Calculations on double perovskite MoNiBa2O6 with r2SCAN+U yield a 5p-projected electron count per Ba site in the occupied bands of 5.9, a band center ε_5p − E_VBM of occupied Ba states of -10.13 eV, a 3d-projected electron count per Ni site in the occupied bands of 8.2, a band center ε_3d − E_VBM of occupied Ni states of -2.56 eV, a 4d-projected electron count per Mo site in the occupied bands of 3.4 and a band center ε_4d − E_VBM of occupied Mo states of -3.91 eV.
Calculations on triclinic Mo4K2O13 with DFT-r2SCAN yield a 3p-projected electron count per K site in the occupied bands of 6.0, a band center ε_3p − E_VBM of occupied K states of -10.61 eV, a 4d-projected electron count per Mo site in the occupied bands of 3.4, a band center ε_4d − E_VBM of occupied Mo states of -3.62 eV, a 2p-projected electron count per O site in the occupied bands of 4.7 and a band center ε_2p − E_VBM of occupied O states of -1.97 eV.
With DFT-r2SCAN, we obtain for YRhZnGe2 (I-4m2) a 4d-projected electron count per Y site in the occupied bands of 2.2, a mean energy of the filled yttrium 4d states measured from the Fermi level of -2.54 eV, a 4d-projected electron count per Rh site in the occupied bands of 8.5, a mean energy of the filled rhodium 4d states measured from the Fermi level of -2.50 eV, a 3d-projected electron count per Zn site in the occupied bands of 9.9 and a mean energy of the filled zinc 3d states measured from the Fermi level of -7.72 eV.
Calculations on C15H19IN2O4S2 (P1) with r2SCAN+rVV10 yield a 2p-projected electron count per N site in the occupied bands of 3.3, a band center ε_2p − E_VBM of occupied N states of -5.98 eV, a 3p-projected electron count per S site in the occupied bands of 2.5, a band center ε_3p − E_VBM of occupied S states of -5.43 eV, a 5p-projected electron count per I site in the occupied bands of 5.7 and a band center ε_5p − E_VBM of occupied I states of -0.12 eV.
With r2SCAN+rVV10, we obtain for C10H8AgClN2 (C2/c) a 4d-projected electron count per Ag site in the occupied bands of 9.9, a band center ε_4d − E_VBM of occupied Ag states of -2.07 eV, a 2p-projected electron count per C site in the occupied bands of 2.6, a band center ε_2p − E_VBM of occupied C states of -5.95 eV, a 2p-projected electron count per N site in the occupied bands of 3.3 and a band center ε_2p − E_VBM of occupied N states of -5.15 eV.
With DFT-r2SCAN, we obtain for Sn2MgBa (Pnma) a 5p-projected electron count per Ba site in the occupied bands of 6.0, a mean energy of the filled barium 5p states measured from the Fermi level of -14.27 eV, a 5s-projected electron count per Sn site in the occupied bands of 1.6, a mean energy of the filled tin 5s states measured from the Fermi level of -7.62 eV, a 5p-projected electron count per Sn site in the occupied bands of 3.5 and a mean energy of the filled tin 5p states measured from the Fermi level of -2.47 eV.
Calculations on Sr-fresnoite (TiSr2Si2O8) with DFT-r2SCAN yield a 3d-projected electron count per Ti site in the occupied bands of 2.0, a band center ε_3d − E_VBM of occupied Ti states of -2.35 eV, a 3p-projected electron count per Si site in the occupied bands of 0.9, a band center ε_3p − E_VBM of occupied Si states of -3.72 eV, a 2p-projected electron count per O site in the occupied bands of 5.1 and a band center ε_2p − E_VBM of occupied O states of -2.01 eV.
Calculations on CaLa2Ni2Pt7 (R-3m) with DFT-r2SCAN yield a 5d-projected electron count per La site in the occupied bands of 2.2, a mean energy of the filled lanthanum 5d states measured from the Fermi level of -3.33 eV, a 4f-projected electron count per La site in the occupied bands of 0.2, a mean energy of the filled lanthanum 4f states measured from the Fermi level of -2.54 eV, a 3d-projected electron count per Ni site in the occupied bands of 8.8 and a mean energy of the filled nickel 3d states measured from the Fermi level of -1.69 eV.
Calculations on Ni2La2GeP (P-6m2) with DFT-r2SCAN yield a 4s-projected electron count per Ge site in the occupied bands of 1.4, a mean energy of the filled germanium 4s states measured from the Fermi level of -8.52 eV, a 4p-projected electron count per Ge site in the occupied bands of 3.2, a mean energy of the filled germanium 4p states measured from the Fermi level of -2.31 eV, a 3p-projected electron count per P site in the occupied bands of 3.9 and a mean energy of the filled phosphorus 3p states measured from the Fermi level of -3.32 eV.
With DFT-r2SCAN, we obtain for PtIr2Rh9 (P4/mmm) a 4d-projected electron count per Rh site in the occupied bands of 8.1, a mean energy of the filled rhodium 4d states measured from the Fermi level of -3.20 eV, a 5d-projected electron count per Ir site in the occupied bands of 7.8, a mean energy of the filled iridium 5d states measured from the Fermi level of -3.65 eV, a 5d-projected electron count per Pt site in the occupied bands of 8.8 and a mean energy of the filled platinum 5d states measured from the Fermi level of -3.92 eV.
Calculations on MnCu2AgS4 (I-42m) with DFT-r2SCAN yield a 4d-projected electron count per Ag site in the occupied bands of 9.7, a mean energy of the filled silver 4d states measured from the Fermi level of -3.67 eV, a 3d-projected electron count per Cu site in the occupied bands of 9.5, a mean energy of the filled copper 3d states measured from the Fermi level of -2.45 eV, a 3d-projected electron count per Mn site in the occupied bands of 5.4 and a mean energy of the filled manganese 3d states measured from the Fermi level of -2.92 eV.
Calculations on SnMgBa2Se5 (Cmc21) with r2SCAN+rVV10 yield a 5p-projected electron count per Ba site in the occupied bands of 6.0, a band center ε_5p − E_VBM of occupied Ba states of -12.20 eV, a 5s-projected electron count per Sn site in the occupied bands of 1.3, a band center ε_5s − E_VBM of occupied Sn states of -8.22 eV, a 5p-projected electron count per Sn site in the occupied bands of 2.1 and a 4p-projected electron count per Se site in the occupied bands of 5.0.